Calculated properties

formula, theory, remark, low-frequency dielectric constant
Hf₀.₆₁Al₀.₃₉O₁.₂₂N₀.₃₉ glass, r²SCAN, a learned potential made the glass, 16.6
(Al₂O₃)₀.₂₄₂(TiO₂)₀.₄₆(HfO₂)₀.₂₉₈ glass, r²SCAN, a learned potential made the glass, 16.8
(HfO₂)₀.₆₉₇(Al₂O₃)₀.₁₂₄(SiO₂)₀.₀₉(ZrO₂)₀.₀₉ glass, r²SCAN, a learned potential made the glass, 15.1
(SiO₂)₀.₈₃(Al₂O₃)₀.₀₉₉(Na₂O)₀.₀₇ glass, r²SCAN, a learned potential made the glass, 4.85